Simulation summary

When Pd2AgHg (I4/mmm) is calculated with isotropic Eliashberg theory in PBEsol, the superconducting T$_{c}$ within the isotropic approximation to Eliashberg theory is 0.0 K.
We ran isotropic Eliashberg theory in r2SCAN on TbS (Fm-3m) and found that its superconducting T$_{c}$ within the isotropic approximation to Eliashberg theory is 3.3 K.
When Ti$_{3}$AlH (Pm$\bar{3}$m) is calculated with isotropic Eliashberg theory in PBEsol, the superconducting T$_{c}$ within the isotropic approximation to Eliashberg theory is 3.1 K.
When Ba2AlSi3 (P-6m2) is calculated with isotropic Eliashberg theory in PBEsol, the superconducting T$_{c}$ within the isotropic approximation to Eliashberg theory is 6.7 K.
We ran isotropic Eliashberg theory in PBEsol on Li2IrN (Immm) and found that its superconducting T$_{c}$ within the isotropic approximation to Eliashberg theory is 0.0 K.
We ran isotropic Eliashberg theory in r2SCAN on SrCd2Ge2 (I4/mmm) and found that its superconducting T$_{c}$ within the isotropic approximation to Eliashberg theory is 6.6 K.
When TiNb2Mo (F-43m) is calculated with isotropic Eliashberg theory in PBEsol, the superconducting T$_{c}$ within the isotropic approximation to Eliashberg theory is 15.3 K.
We ran isotropic Eliashberg theory in PBEsol on LuPd$_{2}$CdSb$_{2}$ (P$\bar{4}$m2) and found that its superconducting T$_{c}$ within the isotropic approximation to Eliashberg theory is 0.0 K.
When hexagonal ReB$_{2}$ (P6$_{3}$/mmc) is calculated with isotropic Eliashberg theory in PBEsol, the superconducting T$_{c}$ within the isotropic approximation to Eliashberg theory is 0.0 K.
When HfTiZn (I4mm) is calculated with isotropic Eliashberg theory in PBEsol, the superconducting T$_{c}$ within the isotropic approximation to Eliashberg theory is 2.1 K.
When SrRhAs (P2$_{1}$3) is calculated with isotropic Eliashberg theory in PBEsol, the superconducting T$_{c}$ within the isotropic approximation to Eliashberg theory is 0.0 K.
When La$_{3}$Th (Pm$\bar{3}$m) is calculated with isotropic Eliashberg theory in PBEsol, the superconducting T$_{c}$ within the isotropic approximation to Eliashberg theory is 13.7 K.